{"formula": "CaAgRbH4", "sg": "#107", "xc": "GW (G₀W₀@HSE06)", "calculated band gap [eV]": 3.46}
{"formula": "AuIn", "sg": "Pnma", "measured": "AuIn (phase not stated): formation enthalpy = -10.8 kcal/mol (298.15 K)", "xc": "DFT (LDA)", "remark": "doubtful: it includes the strain energy of another functional's geometry", "heat of formation [eV/atom]": -0.24}
{"formula": "SnMoY", "sg": "#129", "xc": "DFT-PBEsol", "remark": "without LO-TO splitting", "top zone-centre optical mode [cm-1]": 229}
{"formula": "TaNbPt2Pd8", "sg": "C2/m", "case": "+4.5% uniaxial strain along [100], other dimensions held", "xc": "DFT (LDA)", "N(E) within ~0.4 eV of E_F [states/eV per atom]": 0.675}
{"formula": "CuSc2Mg2", "sg": "#139", "xc": "DFT (LDA)", "elastic tensor component C33 [GPa]": 58.98, "elastic tensor component C44 [GPa]": 56.65, "ν_H": 0.294, "speed of sound (longitudinal, polycrystalline) [km/s]": 5.356, "S-wave velocity of the polycrystalline material [km/s]": 2.890, "elastic-constant Debye temperature T_D [K]": 358.8}
{"formula": "Sc4SiSe3", "sg": "#139", "xc": "DFT-r2SCAN", "mean atomic volume [Å³/atom]": 20.4}
{"formula": "MoCo", "sg": "P4/mmm", "case": "+2% biaxial strain in the (001) plane, other dimensions held", "xc": "BEEF-vdW", "lowest optical-branch frequency at the BZ center (negative for an imaginary mode) [cm-1]": 159.9}
{"formula": "CaSb2", "sg": "Cmcm", "xc": "PET-OMAD-S (machine-learned potential)", "remark": "without LO-TO splitting", "top zone-centre optical mode [cm-1]": 194}